DFT results

Within r2SCAN, SrMg₃Rh₂ [P6/mmm] is found to have an interband contribution to ε_2 at 3 eV of 10 and an interband contribution to ε_2 at 5 eV of 2.8. Within r2SCAN, Cu₅Zn₅Ga₂ [R3̄m] is found to have an interband contribution to ε_2 at 0.5 eV of 42, an interband contribution to ε_2 at 0.75 eV of 40, an interband contribution to ε_2 at 1 eV of 19, an interband contribution to ε_2 at 1.25 eV of 14, an interband contribution to ε_2 at 1.5 eV of 13 and an interband contribution to ε_2 at 2 eV of 21. Rh₃Se₈ [R3̄] was studied in r2SCAN, where its interband contribution to ε_2 at 0.5 eV equals 6.9, its interband contribution to ε_2 at 0.75 eV equals 2.9, its interband contribution to ε_2 at 1 eV equals 4.8, its interband contribution to ε_2 at 1.25 eV equals 7.1, its interband contribution to ε_2 at 1.5 eV equals 12 and its interband contribution to ε_2 at 2 eV equals 17. Within r2SCAN, Ag₄AuZn₅ [P4/mmm] is found to have an interband contribution to ε_2 at 0.5 eV of 30, an interband contribution to ε_2 at 0.75 eV of 8.1, an interband contribution to ε_2 at 1 eV of 3.5, an interband contribution to ε_2 at 1.25 eV of 1.9, an interband contribution to ε_2 at 1.5 eV of 1.4 and an interband contribution to ε_2 at 2 eV of 3.3. CsKHg2Sb2 [P-3m1] was studied in r²SCAN+rVV10, where its interband contribution to ε_2 at 3 eV equals 12 and its interband contribution to ε_2 at 5 eV equals 3.0. SrAu₂ZnSi [I4̄m2] was studied in r2SCAN, where its interband contribution to ε_2 at 0.5 eV equals 16, its interband contribution to ε_2 at 0.75 eV equals 35, its interband contribution to ε_2 at 1 eV equals 28, its interband contribution to ε_2 at 1.25 eV equals 25, its interband contribution to ε_2 at 1.5 eV equals 27 and its interband contribution to ε_2 at 2 eV equals 22. Within r2SCAN, Y₂Rh₂Al [C2/c] is found to have an interband contribution to ε_2 at 0.5 eV of 78, an interband contribution to ε_2 at 0.75 eV of 49, an interband contribution to ε_2 at 1 eV of 40, an interband contribution to ε_2 at 1.25 eV of 30, an interband contribution to ε_2 at 1.5 eV of 21 and an interband contribution to ε_2 at 2 eV of 17. Within r²SCAN+U, Pu₃F₈ [Pm3̄m] is found to have an interband contribution to ε_2 at 0.5 eV of 0.00, an interband contribution to ε_2 at 0.75 eV of 0.01, an interband contribution to ε_2 at 1 eV of 0.10, an interband contribution to ε_2 at 1.25 eV of 0.18, an interband contribution to ε_2 at 1.5 eV of 0.41 and an interband contribution to ε_2 at 2 eV of 0.32. Within r2SCAN, ScCu8Ga3 [P3m1] is found to have an interband contribution to ε_2 at 0.5 eV of 118, an interband contribution to ε_2 at 0.75 eV of 97, an interband contribution to ε_2 at 1 eV of 83, an interband contribution to ε_2 at 1.25 eV of 62, an interband contribution to ε_2 at 1.5 eV of 43 and an interband contribution to ε_2 at 2 eV of 23. Ti2Ni9Sn [P4/mmm] was studied in r2SCAN, where its interband contribution to ε_2 at 0.5 eV equals 17, its interband contribution to ε_2 at 0.75 eV equals 50, its interband contribution to ε_2 at 1 eV equals 50, its interband contribution to ε_2 at 1.25 eV equals 58, its interband contribution to ε_2 at 1.5 eV equals 60 and its interband contribution to ε_2 at 2 eV equals 33. NbRu2Zn [P4/mmm] was studied in r2SCAN, where its interband contribution to ε_2 at 3 eV equals 36 and its interband contribution to ε_2 at 5 eV equals 9.4. Zr₃PdPt₂Zn₃ [P6̄2m] was studied in r2SCAN, where its interband contribution to ε_2 at 3 eV equals 12 and its interband contribution to ε_2 at 5 eV equals 10. Within r2SCAN, NiRu2Al3 [Cmmm] is found to have an interband contribution to ε_2 at 3 eV of 11 and an interband contribution to ε_2 at 5 eV of 5.2. Within r2SCAN, Sc₂MgTi [P4/mmm] is found to have an interband contribution to ε_2 at 3 eV of 10 and an interband contribution to ε_2 at 5 eV of 4.2. Within r2SCAN, MgRh₃In₂ [P4/mmm] is found to have an interband contribution to ε_2 at 3 eV of 9.7 and an interband contribution to ε_2 at 5 eV of 9.0. Within r2SCAN, CaRh₄P₃ [P4/mmm] is found to have an interband contribution to ε_2 at 3 eV of 10 and an interband contribution to ε_2 at 5 eV of 8.9.